First-principles data

## LaBi₂Sb (space group C2/m)
HISS results
calculated band gap: 0.00 eV

## Ta₂V₂WMo (space group P4mm)
r²SCAN results
lowest optical phonon at the zone centre (negative if imaginary): 18.81 cm⁻¹

## La3Ga2 (space group I4/mmm), -1.5% biaxial strain in the (001) plane
SCAN+rVV10 results
volume: 27.5 Å³ per atom

## AuLaO₂ (space group R3̄m)
r²SCAN results
volume: 19.4 Å³ per atom

## Hg2Zn3STe4 (space group R3m), on the lattice of Cd2Zn3STe4
PBEsol results
remark: doubtful: differences from other cells or methods may come from unequal k-meshes, smearings or other settings; without LO-TO splitting
top optical phonon: 301 cm⁻¹

## TiRhPdCu (space group Pmmm)
r²SCAN results
density of states within about 0.2 eV of the Fermi level: 0.229 states/eV per atom
mean Fermi velocity: 3.646 10⁵ m/s
shear modulus (Hill average): 89.81 GPa
Young's modulus (Hill average): 234.9 GPa
Poisson's ratio (Hill average): 0.308
longitudinal speed of sound in a polycrystal: 5.779 km/s

## LiScIrSb (space group F4̄3m)
PBEsol results
mean electron mass: 0.96 electron masses

## Li2TaNbO4 (space group P-3m1), 2 + 2 superlattice
PET-OMat-S+D3(BJ) (machine-learned potential) results
bulk modulus: 164 GPa

## P₂O₂Se (space group I4/mmm)
r²SCAN results
remark: without LO-TO splitting
top optical phonon: 477 cm⁻¹

## ordered Al₀.₅Ga₀.₅N (space group P3m1), SL with (m, n) = (2, 2)
PBEsol results
calculated band gap: 2.71 eV

## V₄CoAg (space group P4/mmm)
PBEsol+DMFT results
calculated band gap: 0.00 eV

## AlSiO₃ (space group P3̄1m)
HSE06 results
lattice constant a: 4.708 Å
lattice constant c: 5.590 Å
density: 3.190 g/cm³
mean distance to the nearest neighbour: 1.706 Å
mean distance from O to its nearest neighbour: 1.659 Å

## Ba3PCl3 (space group Pm-3m)
r²SCAN results
volume: 37.3 Å³ per atom

## CdHg₂ZnTe₂S₂ (space group Amm2)
HISS results
hole mass (harmonic mean over directions): 0.205 m_e
energy of mixing from CdHg2ZnTe4 and CdHg2ZnS4 in the Amm2 structure: 49.32 meV/atom

## In₂AlGaO₆ (space group Cm)
SevenNet-0+D3(BJ) (machine-learned potential) results
volume: 12.5 Å³ per atom

## CdZn2HgSeTe3 (space group Cm)
HSE06 results
calculated band gap: 1.13 eV